Calculations on tetragonal LaRhGa4Si2 [P4/mmm, #123] with PET-MAD-S 1.6 (machine-learned potential) yield a K0 of 95 GPa.
Calculations on PbIn2SnO6 [R-3] (at 1.5 GPa) with HSE06 yield a cell volume per atom of 15.6 A^3/atom.
Calculations on SnSi5 [P2/c] with GFN1-xTB (tight binding) (remark: without LO-TO splitting) yield an ω_max(Γ) of 470 cm^-1.
With r2SCAN, we obtain for TaCo2 [Fd-3m] a density of states within about 0.2 eV of the Fermi energy of 0.794 states/eV per atom, a spin polarization ratio near the Fermi energy of 19.57 % and a maximum local spin moment of 1.394 μB.
With SevenNet-l3i5+D3(BJ) (machine-learned potential), we obtain for monoclinic Mg2Cd4Se2S3Te [Cm, #8] a cell volume per atom of 26.9 A^3/atom.
Calculations on trigonal Li3AgSc4Se8 [P-3m1, #164] with PET-OMAD-S (machine-learned potential) (remark: without LO-TO splitting) yield an ω_max(Γ) of 352 cm^-1.
Calculations on trigonal Ru7Rh2Ni [P3m1, #156] with PBEsol yield a density of states within about 0.2 eV of the Fermi energy of 0.969 states/eV per atom.
Calculations on monoclinic YLuCu2Te4 [P2/m, #10] with HSE06 yield a theoretical minimum direct energy gap of 1.254 eV and a median ħω of optical transitions of 4.091 eV.
As measured, unstrained UPSe (ZrSiS type, P4/nmm) has an ordered moment of 1.4 μB (for U). Calculations on tetragonal UPSe [P4/nmm, #129] (uniaxially strained by +2.4% along [001], zero transverse strain) with HSE06 yield a density of states within about 0.2 eV of the Fermi energy of 0.331 states/eV per atom, a spin polarization ratio near the Fermi energy of 65.76 %, a maximum local spin moment of 2.390 μB, an energy relative to the unstrained structure of 26.65 meV per atom and an applied uniaxial stress (σ > 0 for tension) of -0.914 GPa.
In experiments on Ca2Pb (Pnma), the formation enthalpy is -51.5 kcal/mol (298 K). Calculations on orthorhombic dicalcium plumbide [Pnma, #62] with LAK (remark: doubtful: it includes the strain energy of another functional's geometry) yield a ΔHf of -0.57 eV per atom.
Calculations on tetragonal Cu2HgSiSe4 [I-42m, #121] with r2SCAN yield a G_Hill of 25.66 GPa, a Young's modulus E in the Hill approximation of 68.23 GPa, a C11 of 90.21 GPa, a C12 of 56.78 GPa and a C13 of 56.04 GPa.
With GAM, we obtain for trigonal AuPd2CuSn2 [P3m1, #156] (uniaxial [1-100] strain of +1%) a density of states within about 0.2 eV of the Fermi energy of 0.308 states/eV per atom, an energy relative to the unstrained structure of 0.162 meV per atom and an applied uniaxial stress (σ > 0 for tension) of 0.688 GPa.